Simulation summary

Crystal & Space group & Case & Theory & Remark & Isotropic part of the ¹⁷O hyperfine tensor [MHz] & A$_{dip}$(¹⁷O) (A∥ = A$_{iso}$ + 2A_dip) [MHz] & ¹⁷O quadrupolar coupling constant C$_{Q}$ [MHz] & Atomic spin population (Voronoi partitioning) [electrons] \\
\hline
monoclinic HfO$_{2}$ & P2$_{1}$/c, monoclinic & Mg-for-Hf substitution adjacent to a Zr-for-Hf substitution ($\mathrm{Mg_{Hf}}$–$\mathrm{Zr_{Hf}}$), charge -1, spin 1/2, about C1 symmetry, nucleus: O with 2 Hf at 2.16 to 2.23 Å and 1 Mg at 2.17 Å, with the most spin & PBEsol on HSE06 geometries & this charge is never the stable one & -21.2 & -86.0 & -9.46 & 0.593 \\